{"compound": "cubic perovskite F3KMg", "system": "+2.4% biaxial strain in the (001) plane", "method": "GW (G0W0@PBE)", "calculated Eg [eV]": 10.84}
{"compound": "tin magnesium oxide (Sn3MgO4)", "space_group": "#99", "method": "HSE06@PBE", "calculated Eg [eV]": 0.98}